DFT results

1. In3GaSe2S2 [P3m1], neutral Ga-on-Se antisite (site 2 of 4), 48-atom cell: r²SCAN+D3(BJ) mean outward shift of the defect site's first shell of neighbours -0.301 Å, largest shift of a host atom 0.561 Å
2. BaUSi$_2$O$_8$ [Cmcm, #63], neutral oxygen monovacancy (site 3 of 5), 24-atom supercell: DFT (PBEsol) mean outward shift of the defect site's first shell of neighbours 0.325 Å, largest shift of a host atom 0.555 Å
3. Ba$_2$Fe$_2$OSe$_2$F$_2$ [I4/mmm, #139], neutral fluorine monovacancy, 36-atom supercell: r2SCAN meta-GGA mean outward shift of the defect site's first shell of neighbours -0.010 Å, largest shift of a host atom 0.222 Å
4. TaMo$_2$CN$_2$ [P$\bar{6}$m2, #187], neutral tantalum monovacancy, 24-atom supercell: r2SCAN meta-GGA mean outward shift of the defect site's first shell of neighbours 0.071 Å, largest shift of a host atom 0.074 Å
5. Y2IrRh [P4/mmm], neutral Ir vacancy, 32-atom cell: r2SCAN meta-GGA mean outward shift of the defect site's first shell of neighbours 0.000 Å, largest shift of a host atom 0.011 Å
6. MoPd$_4$ [R$\bar{3}$m, #166], neutral molybdenum monovacancy, 35-atom supercell: r2SCAN meta-GGA mean outward shift of the defect site's first shell of neighbours -0.029 Å, largest shift of a host atom 0.102 Å
7. TaWGeSi$_3$ [P4mm, #99], neutral silicon monovacancy (next to 1 Ge, 4 Si, 1 Ta and 4 W), 24-atom supercell: r2SCAN meta-GGA mean outward shift of the defect site's first shell of neighbours 0.006 Å, largest shift of a host atom 0.203 Å
8. CdS [P1, #1], neutral sulfur monovacancy (site 2 of 6), 36-atom supercell: DFT (PBEsol) mean outward shift of the defect site's first shell of neighbours -0.410 Å, largest shift of a host atom 0.659 Å
9. GdFe$_5$ [P6/mmm, #191], neutral iron monovacancy (6-fold site), 36-atom supercell: DFT (PBEsol) mean outward shift of the defect site's first shell of neighbours -0.051 Å, largest shift of a host atom 0.176 Å
10. ZrTi$_3$Pt$_4$Si$_4$ [Pm, #6], neutral platinum monovacancy (site 3 of 4), 24-atom supercell: r2SCAN meta-GGA mean outward shift of the defect site's first shell of neighbours -0.099 Å, largest shift of a host atom 0.109 Å
11. Ti$_3$W$_3$Al$_2$C$_4$ [P3m1, #156], neutral tungsten monovacancy (site 2 of 3), 48-atom supercell: r2SCAN meta-GGA mean outward shift of the defect site's first shell of neighbours -0.063 Å, largest shift of a host atom 0.118 Å
12. Rb$_2$CaNiF$_6$ [Fm$\bar{3}$m, #225], neutral calcium-on-rubidium antisite, 30-atom supercell: r2SCAN meta-GGA mean outward shift of the defect site's first shell of neighbours -0.161 Å, largest shift of a host atom 1.128 Å
13. Hg$_3$Zn$_3$Se$_2$Te$_4$ [Cm, #8], neutral mercury monovacancy (site 2 of 3), 36-atom supercell: r2SCAN meta-GGA mean outward shift of the defect site's first shell of neighbours -0.275 Å, largest shift of a host atom 0.376 Å
14. CsK$_2$Cu$_3$Sb$_2$ [R$\bar{3}$m, #166], neutral cesium monovacancy, 32-atom supercell: r2SCAN meta-GGA mean outward shift of the defect site's first shell of neighbours 0.026 Å, largest shift of a host atom 0.348 Å
15. Pt$_3$NiCu$_4$ [Amm2, #38], neutral platinum-on-copper antisite (next to 7 Cu and 5 Pt), 32-atom supercell: r2SCAN meta-GGA mean outward shift of the defect site's first shell of neighbours 0.032 Å, largest shift of a host atom 0.082 Å
16. In$_6$AlP$_6$Sb [R3m, #160], neutral aluminum-on-phosphorus antisite (site 5 of 6), 42-atom supercell: r2SCAN meta-GGA mean outward shift of the defect site's first shell of neighbours 0.072 Å, largest shift of a host atom 0.090 Å
17. YSc$_4$InN$_6$ [P$\bar{3}$m1, #164], neutral scandium monovacancy (site 2 of 2), 36-atom supercell: r2SCAN meta-GGA mean outward shift of the defect site's first shell of neighbours 0.163 Å, largest shift of a host atom 0.166 Å
18. TiTaPt$_2$Al$_4$ [Pmm2, #25], neutral aluminum monovacancy (site 2 of 4), 32-atom supercell: r2SCAN meta-GGA mean outward shift of the defect site's first shell of neighbours -0.035 Å, largest shift of a host atom 0.065 Å
19. NpAs2 [P4/nmm], neutral As vacancy (8-fold site), 24-atom cell: DFT (PBEsol) mean outward shift of the defect site's first shell of neighbours -0.008 Å, largest shift of a host atom 0.056 Å
20. BaNiRuGe$_2$ [I$\bar{4}$m2, #119], neutral germanium-on-nickel antisite, 25-atom supercell: r2SCAN meta-GGA mean outward shift of the defect site's first shell of neighbours 0.182 Å, largest shift of a host atom 0.183 Å
21. ordered WS$_{0.5}$Te$_{1.5}$ [Pmn2$_1$, #31], neutral tungsten monovacancy (next to 3 S and 3 Te), 24-atom supercell: r²SCAN+rVV10 mean outward shift of the defect site's first shell of neighbours 0.073 Å, largest shift of a host atom 0.444 Å
22. Al$_5$NP$_4$ [I$\bar{4}$, #82], neutral phosphorus-on-aluminum antisite (next to 4 P), 30-atom supercell: r2SCAN meta-GGA mean outward shift of the defect site's first shell of neighbours 0.003 Å, largest shift of a host atom 0.023 Å
23. Ba$_2$ZnGa$_4$Ge$_3$ [P$\bar{4}$m2, #115], neutral barium monovacancy, 30-atom supercell: r2SCAN meta-GGA mean outward shift of the defect site's first shell of neighbours -0.056 Å, largest shift of a host atom 0.119 Å
24. Ge$_8$S$_3$Se$_4$Te [Pm, #6], neutral selenium monovacancy (site 4 of 4), 32-atom supercell: r²SCAN+rVV10 mean outward shift of the defect site's first shell of neighbours -0.427 Å, largest shift of a host atom 0.532 Å
25. LaPtAs [P6$_3$/mmc, #194], neutral platinum-on-arsenic antisite, 36-atom supercell: r2SCAN meta-GGA mean outward shift of the defect site's first shell of neighbours 0.080 Å, largest shift of a host atom 0.097 Å
26. MgScPd$_4$Ga$_2$ [R$\bar{3}$m, #166], neutral scandium monovacancy, 32-atom supercell: r2SCAN meta-GGA mean outward shift of the defect site's first shell of neighbours -0.096 Å, largest shift of a host atom 0.101 Å
27. Cr2FeGaN [P4/mmm], neutral Cr-on-Fe antisite, 30-atom cell: r2SCAN meta-GGA (remark: doubtful: the cell may not be fully relaxed) mean outward shift of the defect site's first shell of neighbours 0.024 Å, largest shift of a host atom 0.203 Å
28. NaCaYF$_6$ [P3, #143], neutral fluorine monovacancy (next to 1 Ca, 8 F, 1 Na and 2 Y), 27-atom supercell: HSE06 hybrid DFT mean outward shift of the defect site's first shell of neighbours -0.008 Å, largest shift of a host atom 0.054 Å
29. HfZr2Ti2N5 [Immm], neutral Ti-on-Zr antisite, 50-atom cell: r2SCAN meta-GGA mean outward shift of the defect site's first shell of neighbours -0.055 Å, largest shift of a host atom 0.060 Å
30. ScIn$_2$S$_4$ [Imma, #74], neutral scandium-on-indium antisite (4-fold site), 28-atom supercell: r2SCAN meta-GGA mean outward shift of the defect site's first shell of neighbours -0.075 Å, largest shift of a host atom 0.084 Å
31. MgRh2In [P4/mmm], neutral Mg vacancy, 32-atom cell: r2SCAN meta-GGA mean outward shift of the defect site's first shell of neighbours -0.018 Å, largest shift of a host atom 0.041 Å
32. Ni4Cu3Al [Pmm2], neutral Cu vacancy (site 3 of 3), 32-atom cell: r2SCAN meta-GGA mean outward shift of the defect site's first shell of neighbours -0.022 Å, largest shift of a host atom 0.040 Å